First-principles data

Task: estimate the r2SCAN result for neutral Ge on the Si site (site 1 of 2) in ordered SnGe0.5Si1.5N4 in C2, monoclinic (28-atom supercell, referenced to the pure elements) (remark: doubtful: it includes the strain energy of another functional's geometry).
Answer: E_f 2.46 eV